Simulation summary

Q: What does PBEsol give for InV$_{4}$C$_{2}$Sb (space group P$\bar{6}$m2, No. 187)?
A: The density of states within about 0.2 eV of the Fermi level is 0.771 states/eV per atom, the shear modulus (Hill average) is 78.45 GPa, the Young's modulus (Hill average) is 200.0 GPa, the elastic constant C11 is 231.8 GPa, the elastic constant C12 is 65.24 GPa and the elastic constant C13 is 123.7 GPa.